{"formula": "cesium lead iodide dibromide", "sg": "No. 36", "xc": "rSCAN", "mh* (harmonic average over directions) [m_0]": 0.820}
{"formula": "AlBAs2", "sg": "No. 115", "xc": "GGA-PBEsol", "cell volume per atom [Å³ per atom]": 17.9}
{"formula": "Ca2Ir5B4 (calcium iridium boride)", "sg": "No. 69", "case": "copper-for-iridium substitution (site 3 of 3), substituted fraction x = 1/15", "xc": "GGA-PBEsol", "substitution energy E_sub [eV]": 1.50}
{"formula": "intermetallic Ta2TiNb12", "sg": "No. 87", "xc": "SevenNet-0 (machine-learned potential)", "cell volume per atom [Å³ per atom]": 18.2}